First-principles data

one-shot HSE06 on r²SCAN+rVV10 orbitals and geometries predicts that a freestanding anatase-phase (I41/amd) TiO2 nanosheet with (101) faces and 6 cation layers (2×1 cell, bare, doped with 2 Lu for Ti and 1 O vacancy per 39 Å² cell, dopants in the second cation layer) (remark: the same calculation in r2SCAN+rVV10 missed its lab check) has an energy change on moving Lu from the film's middle to the site, negative if favorable of 0.092 eV per Lu.